Computed values

* dhcp Fe (P63/mmc): r²SCAN+rVV10 (remark: doubtful) density of states within about 0.2 eV of the Fermi level 1.573 states/eV per atom, mean Fermi velocity 2.906 10⁵ m/s
* ordered FeS0.5Se0.5 (P4/nmm), -1.5% biaxial strain in the (001) plane: PW91 (remark: doubtful) density of states within about 0.2 eV of the Fermi level 0.670 states/eV per atom
* delta-TaN (Fm-3m): LDA (remark: doubtful) density of states within about 0.2 eV of the Fermi level 0.381 states/eV per atom
* Ag3BO3 (R32), +1.2% uniaxial strain along [0001]: PBEsol (remark: doubtful: the average over energy may be far from the value at the Fermi level itself, and can even change the other way) density of states within about 0.2 eV of the Fermi level 0.246 states/eV per atom